First-principles data

We ran r²SCAN+rVV10 on Sn$_{7}$SBr$_{12}$ (R$\bar{3}$) and found that its mean Sn Bader volume is 23.2 Å³, its mean S Bader volume is 28.2 Å³ and its mean Br Bader volume is 39.7 Å³.